Simulation summary

At the PBEsol level, the (11-20) surface of ZrWC2 [P-6m2] (6.1 Å film) shows an average nearest-neighbor distance of 2.079 Å, an extent of the slab's atomic coordinates along the surface normal of 4.819 Å and a minimum atomic pair distance r_min of 1.974 Å.